Computed values

DD-RSH-CAM predicts that a N-for-O substitution in Ga₂Ge₂O₈Sr (P2₁/c, monoclinic) (at (0.26, 0.63, 0.0) on a 4e lattice site) (remark: further charges may be stable) has a charge-state transition level (1+/3+) referenced to the VBM of 2.53 eV, a charge-state transition level (1+/3+) under the CBM of 5.07 eV, a charge-state transition level (0/1+) referenced to the VBM of 3.27 eV, a charge-state transition level (0/1+) under the CBM of 4.33 eV, a charge-state transition level (1-/0) referenced to the VBM of 5.08 eV and a charge-state transition level (1-/0) under the CBM of 2.52 eV.

DD-RSH-CAM gives H at an interstitial site in NO₃PSr₂ (Pnma, orthorhombic) a charge-state transition level (1-/1+) referenced to the VBM of 4.36 eV and a charge-state transition level (1-/1+) under the CBM of 2.32 eV.

PBE0 gives the B-Ga pair (B(Si)–Ga(Si)) in α-quartz silica (remark: the host may rearrange around B_Si–Ga_Si(0)) a charge-state transition level (1-/0) referenced to the VBM of 2.36 eV.

r2SCAN with HSE06 band edges predicts that a Mg monovacancy in magnesium orthosilicate (P3̄m1, trigonal) (Wyckoff 3f, x = 0.5, y = 0, z = 0.5) has a charge-state transition level (2-/1-) referenced to the VBM of 2.85 eV and a charge-state transition level (2-/1-) under the CBM of 3.82 eV.

r²SCAN gives the F-vacancy pair (F(C)–V(C)) in 4H-silicon carbide (P6₃mc, hexagonal) (remark: at or just beyond a band edge in HSE06) a charge-state transition level (3+/4+) referenced to the VBM of -0.36 eV.

DD-RSH-CAM predicts that Se vacancy in WMoSe4 (Cmm2) (site 4e at 0 0.12 0.33) has a charge-state transition level (1-/0) referenced to the VBM of 0.84 eV and a charge-state transition level (1-/0) under the CBM of 0.65 eV.

HSE06 predicts that an O-for-N substitution in magnesium tin nitride (I4̄2d, tetragonal) has a charge-state transition level (0/1+) referenced to the VBM of 2.15 eV and a charge-state transition level (0/1+) under the CBM of 0.03 eV.

r2SCAN with HSE06 band edges gives Sr on Ag's site in AgPO3 (P21/c) a charge-state transition level (1-/1+) referenced to the VBM of 2.95 eV and a charge-state transition level (1-/1+) under the CBM of 0.88 eV.

DD-RSH-CAM predicts that an O monovacancy in O₇Sn₂Sr₃ (Cmcm, orthorhombic) (Wyck. 4c, x/a = 0, y/b = 0.68, z/c = 0.25) (remark: further charges may be stable; The perfect crystal gains by a distortion that a defect or a carrier set off in another calculation, so it is probably unstable at 0 K, and these numbers are for the undistorted form) has a charge-state transition level (0/2+) referenced to the VBM of 3.99 eV and a charge-state transition level (0/2+) under the CBM of 1.59 eV.

r2SCAN with HSE06 band edges predicts that a F monovacancy in zinc hexafluorostannate (R3̄, rhombohedral) has a charge-state transition level (0/1+) referenced to the VBM of 4.61 eV, a charge-state transition level (0/1+) under the CBM of 1.75 eV, a charge-state transition level (1-/0) referenced to the VBM of 4.91 eV and a charge-state transition level (1-/0) under the CBM of 1.45 eV.

HSE06 gives a Mg-for-Sc substitution in scandium tantalate (Pnc2, orthorhombic) (remark: further charges may be stable) a charge-state transition level (1-/1+) referenced to the VBM of 0.98 eV and a charge-state transition level (1-/1+) under the CBM of 4.26 eV.

HSE06 predicts that a Ba self-interstitial in tetragonal barium titanate (remark: By its imaginary polar vibration the perfect crystal would distort at 0 K, and these numbers are for the undistorted form) has a charge-state transition level (1+/2+) referenced to the VBM of 3.35 eV, a charge-state transition level (1+/2+) under the CBM of 0.00 eV, a charge-state transition level (0/1+) referenced to the VBM of 3.35 eV and a charge-state transition level (0/1+) under the CBM of 0.00 eV.

r2SCAN with HSE06 band edges predicts that an O self-interstitial in lithium orthogermanate (Cmcm, orthorhombic) (remark: further charges may be stable) has a charge-state transition level (0/1+) referenced to the VBM of 1.13 eV, a charge-state transition level (0/1+) under the CBM of 5.06 eV, a charge-state transition level (2-/0) referenced to the VBM of 3.72 eV and a charge-state transition level (2-/0) under the CBM of 2.47 eV.

r2SCAN+rVV10 with HSE06 band edges predicts that Sr vacancy in Sr4BiI5 (C2/m) (site 4i at 0.17 0 0.11) (remark: further charges may be stable) has a charge-state transition level (2-/1-) referenced to the VBM of 1.09 eV and a charge-state transition level (2-/1-) under the CBM of 0.90 eV.

PBE0 gives the Ca-W pair (Ca(Hf)–W(Hf)) in monoclinic hafnium oxide (P2₁/c, monoclinic) (remark: the host may rearrange around Ca_Hf–W_Hf(+2)) a charge-state transition level (0/2+) referenced to the VBM of 1.13 eV.

HSE06 gives a P-for-Si substitution in zircon (ZrSiO₄) (remark: some electrons of P_Si(-3) may be the host's own) a charge-state transition level (3-/1-) referenced to the VBM of 6.22 eV and a charge-state transition level (3-/1-) under the CBM of 0.23 eV.

HSE06 gives Sn on In's site in AgCd2InSe4 (I-42m) a charge-state transition level (0/1+) referenced to the VBM of 1.18 eV and a charge-state transition level (0/1+) under the CBM of 0.01 eV.

DD-RSH-CAM predicts that H at an interstitial site in BaO₈P₂Si (C2/m, monoclinic) has a charge-state transition level (1-/1+) referenced to the VBM of 6.37 eV and a charge-state transition level (1-/1+) under the CBM of 3.54 eV.

r2SCAN with HSE06 band edges gives a Sb-for-Ge substitution in Cu₂GeS₄Sr (P3₂21, trigonal) a charge-state transition level (0/1+) referenced to the VBM of 1.17 eV, a charge-state transition level (0/1+) under the CBM of 1.22 eV, a charge-state transition level (1-/0) referenced to the VBM of 1.37 eV and a charge-state transition level (1-/0) under the CBM of 1.02 eV.

r2SCAN with HSE06 band edges predicts that Mg on In's site in Ca3InP3 (Pnma) has a charge-state transition level (1-/0) referenced to the VBM of 0.02 eV and a charge-state transition level (1-/0) under the CBM of 1.66 eV.

HSE06 gives antisite Se on the Zn sublattice in Mg₃Se₄Zn (P4̄3m, cubic) a charge-state transition level (1+/2+) referenced to the VBM of 0.41 eV, a charge-state transition level (1+/2+) under the CBM of 2.84 eV, a charge-state transition level (0/1+) referenced to the VBM of 0.82 eV, a charge-state transition level (0/1+) under the CBM of 2.43 eV, a charge-state transition level (1-/0) referenced to the VBM of 2.30 eV and a charge-state transition level (1-/0) under the CBM of 0.95 eV.

HSE06 gives a Zn monovacancy in Be₂S₃Zn (Fdd2, orthorhombic) a charge-state transition level (1-/0) referenced to the VBM of 1.04 eV, a charge-state transition level (1-/0) under the CBM of 3.06 eV, a charge-state transition level (2-/1-) referenced to the VBM of 1.26 eV and a charge-state transition level (2-/1-) under the CBM of 2.84 eV.

r2SCAN with HSE06 band edges gives Cl on O's site in HfGe2O6 (C2/c) (site 8f at 0.13 0.49 0.95) a charge-state transition level (1-/1+) referenced to the VBM of 4.06 eV and a charge-state transition level (1-/1+) under the CBM of 1.90 eV.

r2SCAN+rVV10 with HSE06 band edges predicts that Te on Bi's site in Sm3Au3Bi4 (I-43d) (remark: 4f levels left out) has a charge-state transition level (0/1+) referenced to the VBM of 0.77 eV and a charge-state transition level (0/1+) under the CBM of 0.00 eV.